First-principles data

K$_{2}$AgBi in Cmcm, #63, v$_{Ag}^{0}$, 32-atom host supercell, chemical potentials taken from the elemental phases by rSCAN (remark: doubtful: it includes the strain energy of another functional's geometry) → formation energy 0.7 eV
chalcopyrite AgGaS2 in I-42d, (110) surface, 4.1 Å film by r2SCAN → conduction band minimum below the vacuum level 3.6 eV
Ge$_{2}$BiSb$_{3}$Te$_{8}$ in Cm, #8, two-dimensional crystal, 1L nanosheet by rev-vdW-DF2 (remark: doubtful) → IP 4.8 eV
Al$_{5}$AsSb$_{4}$(11-20) in R3m, #160, 6.4 Å thick film by PBE+D3(BJ) → conduction band minimum below the vacuum level 4.8 eV
Pt$_{2}$Pd$_{4}$Si$_{3}$ in Amm2, #38, Au$_{Pd}$ (site 1 of 3), 1 of 16 replaced by LAK → near-Fermi-level density of states (DOS, window half-width ≈ 0.4 eV) 0.159 states/eV per atom
YSc2N3 in P4/mmm, neutral Y-on-Sc antisite (site 2 of 3), 48-atom cell, from the pure elements by PBEsol → formation energy 0.4 eV
MgYAg in P31m, #157, Sr$_{Y}$, 1 of 9 replaced by PBEsol → near-Fermi-level density of states (DOS, window half-width ≈ 0.4 eV) 0.833 states/eV per atom
PbSiC$_{2}$ in P3m1, #156 by PBE → G$_{H}$ 92.68 GPa, VRH-averaged elastic modulus E 225.9 GPa, C$_{11}$ 267.7 GPa, C$_{12}$ 71.69 GPa, C$_{13}$ 46.69 GPa, C$_{33}$ 343.1 GPa